InOY3 (Pm-3m)
functional: PBEsol
Poisson's ratio (Hill): 0.253
longitudinal acoustic velocity (polycrystalline average): 5.064 km s⁻¹
polycrystalline transverse sound velocity: 2.912 km s⁻¹
elastic-constant Debye temperature TD: 348.9 K

A15 Nb3Pt
functional: r2SCAN
Poisson's ratio (Hill): 0.321
longitudinal acoustic velocity (polycrystalline average): 5.425 km s⁻¹
polycrystalline transverse sound velocity: 2.785 km s⁻¹
elastic-constant Debye temperature TD: 359.4 K

HgMg3S4 (P-43m)
functional: PBEsol+D3(BJ)
Poisson's ratio (Hill): 0.390
longitudinal acoustic velocity (polycrystalline average): 4.752 km s⁻¹
polycrystalline transverse sound velocity: 2.020 km s⁻¹
elastic-constant Debye temperature TD: 239.3 K

Hf3RuCN3 (Pm-3m)
functional: PBEsol
Poisson's ratio (Hill): 0.269
longitudinal acoustic velocity (polycrystalline average): 6.169 km s⁻¹
polycrystalline transverse sound velocity: 3.468 km s⁻¹
elastic-constant Debye temperature TD: 512.8 K